Calculated properties

Formula & Case & Method & R(Co-O_LG) in the reactant, LG = leaving group [angstrom] & Total Wiberg-Mayer bond order to the leaving ligand & QTAIM charge of the leaving ligand in the reactant [e] & D$_{e}$ to unrelaxed fragments [kJ/mol] \\
\hline
gas-phase reaction Co(tfac)3 → Co(tfac)2 + tfac & tfac: trifluoroacetylacetonato & PBE0-D3(BJ) & 1.873 & 0.80 & -0.53 & 326 \\